Calculated properties

At the HISS level, a Si DB (N_3 back-bonds) with added S, Si3N4 on polar GaN, near-interface (1.0 Å deep in a-Si3N4 on N-face GaN (000-1), interface 2) (remark: one site in one model; shallow levels aren't counted; a lower structure may be missing; the passivant also bonds to other atoms; its rebonding leaves an atom further out short of a bond) shows a stable charge with the Fermi level at the VBM of GaN of 1 e and a stable charge with the Fermi level at the CBM of GaN of -1 e.